Computed values

1. TaS3 (C2/m), r2SCAN structure, axes b < c < a: LAK + Boltzmann transport with a constant mean free path (remark: the same calculation in r2SCAN missed its lab check; without dispersion, so weakly bound layers or chains may lie too far apart; the mean Hall coefficient's sign depends on the scattering that is assumed; may not be converged; so anisotropic that a polycrystal's value can lie far from the mean; numerically unsure, as it hardly conducts in one direction) ordinary weak-field Hall coefficient at 295 K (negative if electron-like) (averaged over directions) -15.4 ×10⁻¹⁰ m³/C